1. corundum (alumina), Ge atom occupying an Al lattice site, charge +1, atom: Al with 6 O at 1.83 to 2.01 Å, 2.7 Å from the defect: HSE06 ΔSCF on r2SCAN geometries (remark: such values missed their lab check, which had only other elements) Al 2p core-level shift (CLS) referenced to the ideal bulk crystal 0.55 eV
2. aluminum nitride, S atom occupying a N lattice site, charge +1, atom: Al with 3 N at 1.85 Å and 1 S at 2.26 Å, 2.3 Å from the defect: r2SCAN ΔSCF (remark: such values missed their lab check, which had only other elements) Al 2p core-level shift (CLS) referenced to the ideal bulk crystal 0.71 eV, initial-state term of ΔE_B(Al 2p) (defective minus perfect crystal) 0.80 eV, final-state contribution to the Al 2p core-level shift relative to the perfect crystal -0.09 eV
3. a-Al2O3/a-SiO2 stack, Al atom (bonded to 4 O at 1.73 to 1.78 Å; 4.8 Å from the defect's centre; 0.9 Å into the amorphous Al2O3 from the interface) at interstitial H (charge -1; 0.5 Å into the amorphous Al2O3 from the interface) in a stack: HSE06 ΔSCF (remark: atoms' shifts narrowly missed their lab check; one small model of the interface; includes a wider rearrangement of the stack; the frozen core made Al's shifts 12% off in test molecules; not converged with the cell's size) Al 2p CLS vs. the same atom with the defect absent -0.34 eV
4. Al2O3 film on the Al0.25Ga0.75N(0001) substrate, Al atom (bonded to 2 O at 1.79 to 1.94 Å and 2 N at 1.87 to 1.89 Å; 2.0 Å from the defect's centre; 0.8 Å into the Al0.25Ga0.75N from the interface at the Ga face (0001) of Al0.25Ga0.75N) at an N vacancy (charge +3; 1.5 Å into the Al0.25Ga0.75N from the interface at the Ga face (0001) of Al0.25Ga0.75N) in a stack: HSE06 ΔSCF (remark: atoms' shifts narrowly missed their lab check; one small model of the interface; the glass has partly ordered; includes a wider rearrangement of the stack; atoms move off their sites; the frozen core made Al's shifts 12% off in test molecules; not converged with the cell's size) Al 2p XPS peak shift towards higher binding energy from the mean peak position inside defect-free Al0.25Ga0.75N 1.79 eV
5. IGZO [P2/m, monoclinic], F atom occupying an O lattice site next to an Al atom occupying a Ga lattice site, Ga and Zn ordered in rows, charge +1, on the O site with 1 Ga at 1.94 Å and 3 In at 2.21 to 2.23 Å, atom: Al with 4 O at 1.77 to 1.91 Å and 1 F at 2.04 Å, part of the defect: HSE06 ΔSCF on r2SCAN geometries (remark: such values missed their lab check, which had only other elements) Al 2p XPS chemical shift vs. Al on the Ga site (q = 0) 0.54 eV